compound & space group & theory & gold 5d occupation number per atom & normalized first moment of the occupied Au 5d projected density of states about E$_F$ [eV] \\
\hline
YRhPdAu & No. 47 & r2SCAN & 9.6 & -4.60 \\